With HSE, we obtain for a neutral vacant Ca site (Va_{Ca}) in Ca-Cu-Al compound Ca₂Cu₇Al₃ [P2/m] (24-atom cell) a density of states within about 0.4 eV of the Fermi level of 0.347 states/eV per atom.

Calculations on the (101) surface plane of manganese aluminum (MnAl) [P4/mmm] (10.7 Å film) with GGA-PBEsol yield a surface energy of 2.01 J/m².

With r²SCAN, we obtain for Fe substituting for Al (6-fold site) in sillimanite (Al2SiO5) [Pnma] (1 in 8) a substitution energy of 4.55 eV.

Calculations on the (100) surface plane of Pt-Ni-Zn compound PtNi₆Zn₂ [C2/m] (7.6 Å film) with r²SCAN yield a work function of 4.26 eV.

With r²SCAN, we obtain for Mg2CdTeO6 [R3] a lattice constant a of 5.274 Å and a lattice constant c of 14.27 Å.

Calculations on TlLa₂NaSe₃S [Pm] with PET-OMat-S (machine-learned potential) yield a bulk modulus of 33 GPa.

With TM, we obtain for an Au-for-Pd substitution (Au_{Pd}) in Sc-Pd-Ni compound Sc₃Pd₂Ni [P4/mmm] (1 in 8) a density of states within about 0.4 eV of the Fermi level of 0.704 states/eV per atom.

With HSE, we obtain for a Cd-for-Ag substitution (Cd_{Ag}) (site 2 of 4) in HgAg₄Ge₂S₇ [Cc] (1 in 8) a theoretical widest gap near the Fermi level of 1.378 eV and a theoretical gap between filled and empty levels of 0.000 eV.